DFT results

We ran DFT-r2SCAN on Sr2RhO5 [No. 33] and found that its formation energy is -1.94 eV/atom. As measured, SiSe2 (phase not stated) has a cohesive energy of 3.61 eV per atom (heats of formation). When silicon diselenide (SiSe2) [No. 72] is calculated with diffusion Monte Carlo on cohesion (with LDA's fixed nodes), the cohesive energy by diffusion Monte Carlo is 3.80 eV per atom. We ran r2SCAN+rVV10 on CoNb8Si2Te8 [No. 5] and found that its volume is 24.9 Å³/atom. When Fe9F31 [No. 1] is calculated with derived from the RPA on the spins' coupling (on r2SCAN+U's orbitals), the absolute difference in energy between parallel spins and the best other order by the RPA is 99 meV per magnetic atom.